Simulation summary

At the a mean-field microkinetic model on optB88-vdW//rev-vdW-DF2 (worse than guessing on published processes) level, the thermal ALD cycle Mo(CO)6 / purge / O3 / purge for Mo on Mo(110) (doses: 10 Pa for 2 s then 100 Pa for 10 s, with 5 s purges) (remark: this model missed its lab check; the model has no sink for the precursor's carbon, so any that stays limits growth; saturation is unsure, as dense layers rebuild the surface; self-limited growth, with solid MoO2 favoured) shows a net Mo loading per cycle at T = 100 °C of 2.9 atoms/nm².

According to r2SCAN meta-GGA, Cu impurity at the Σ5 (310)[001] symmetric tilt grain boundary in face-centered cubic Rh (substituted for the most compressed Rh atom, one solute atom per 0.91 nm² of grain boundary) (remark: this method missed its lab check) has a segregation energy ΔE_seg from a bulk Rh substitutional site (negative if bound) of 0.04 eV.

According to LDA on rescaled PBEsol geometries, the [001] step on the (110) surface of cubic Cu (Fm-3m, No. 225) (non-reconstructed (650) vicinal slab, 1 ML step height, 13.9 Å terrace width) (remark: rough, as it depends on the slab's thickness; such dipoles came out smaller than the few measured ones) has an electric dipole moment of one repeat length of step (positive for work function change ΔΦ < 0) of 0.001 D.

At the PBEsol at r2SCAN's lattice level, As on Si's site next to interstitial Cl in diamond cubic Si (Fd-3m) (charge 0, Cs symmetry) shows a Cl-Si bond distance at the defect in the 64-site cell with one k-point of 2.093 Å.

At the PBEsol + non-self-consistent spin-orbit coupling on rescaled r2SCAN geometries level, an unsupported (110) film with a thickness of 0.68 nm, made of tetragonal WSi2 (I4/mmm, No. 139) (3 atomic planes, ordered array of 5.6 O adatoms per nm² on the upper surface, at 300 K, current flow in the [1-10] direction) (remark: not checked against measurements) shows a width-normalised ballistic conductance for a chemical potential shift of -0.2 eV of 5.53 G₀/nm, a width-normalised ballistic conductance for a chemical potential shift of -0.1 eV of 6.22 G₀/nm, a width-normalised ballistic conductance for a chemical potential shift of +0.1 eV of 4.33 G₀/nm and a width-normalised ballistic conductance for a chemical potential shift of +0.2 eV of 3.47 G₀/nm.

According to DFT (PBEsol), the band of the less bonded N-H stretch of hydrogen-bonded NH2 bonded to Ga (3 modes per cell) on GaN(0001), with NH2 on three in four of the top Ga atoms and NH3 on the rest (1.0 nm² cell) (remark: the slab has an unscreened polarization field) has an intensity-weighted centroid of the harmonic frequencies of 3384 cm^-1.

At the HSE06 hybrid DFT level, oxygen vacancy (V_O) in amorphous indium zinc oxide with In:Zn = 1:3 (mean value for 3 oxygen sites, each 4-fold coordinated by zinc) (remark: a learned potential made the glass; not checked against measurements; the RPA puts such levels lower in energy; leaves out sites that trap nothing; some of its traps are shallow in r2SCAN, and may ionise in a larger cell) shows a charge-state transition level (2+/0) under the CBM of -0.08 eV, a thermodynamic transition level ε(+2/0) measured downwards from the CBM, after any downhill hop in each charge state of -0.62 eV and a +2/0 transition level below the conduction band, with both charges kept at one site of -0.08 eV.

At the r2SCAN meta-GGA level, an In atom (bonded to 5 O; 3.87 Å from the defect) at an O vacancy (charge 0; the missing O was bonded to 1 Ga and 3 Zn; nearest metals Zn at 1.5 Å, Ga at 1.5 Å, Zn at 2.0 Å, Zn at 2.3 Å and Zn at 3.4 Å) in amorphous oxide with a metal composition of In:Ga:Zn = 1:3:6 (remark: not checked against measurements; a learned potential made the glass; with the core hole its sign may differ) shows an initial-state In 1s core-level shift (CLS) from the mean In binding energy in the defect-free film of 0.24 eV and a change in the atom's initial-state In 1s binding energy on introducing the defect of 0.03 eV.

At the ωB97M-V/SMD//B3LYP-D4 level, the first intermediate in the aqueous cleavage of the Si-As bond of Si(OH)3-AsH2 (a cluster model of arsenic-doped silicon) by HF (3 further explicit waters, etchant at 1 mol/L, associative path; at this point: adduct) shows a Wiberg bond order between the central Si and the leaving As of 0.86, an IAO net charge q(Si) of the central atom of 1.63 e, an IAO charge on the leaving As of -0.18 e and a WBI(Si–F, new bond) of 0.46.

According to optB88-vdW//rev-vdW-DF2, CH3I(ads) → CH3(ads) + I(ads) on CoAl(110) with mixed Al/Co termination (remark: the same calculation in rev-vdW-DF2 missed its lab check; the program warned about an electronic state) has an activation barrier relative to the adsorbed reactant of 0.47 eV and a transition-state level on the energy profile, with the gas-phase reactant as zero of -0.49 eV.

At the r2SCAN on HSE06 geometries level, a complex of Ti substituting for Hf and a missing O atom (Ti_Hf–v_O) in monoclinic HfO2 (P21/c, No. 14) (q = +1, S = 1/2, 3-fold coordinated O site with a mean Hf–O distance of 2.08 Å, approximate C1 symmetry) shows a combined contribution of all hafnium atoms to the net spin magnetisation of 0.06 electrons, a combined contribution of all oxygen atoms to the net spin magnetisation of 0.12 electrons and a combined contribution of all titanium atoms to the net spin magnetisation of 0.82 electrons.

At the r2SCAN+rVV10 level, polar o-Hf0.5Zr0.5O2 co-doped with cation-site Ga (3.12%) and anion-site F (1.56%) (zero stress, single Zr16Hf15GaO63F SQS, lowest-energy unconstrained switching path found, 32 f.u. reversed) shows a cell volume per cation at the saddle point of 33.53 Å^3 and a calculated band gap (at the transition state) of 4.73 eV.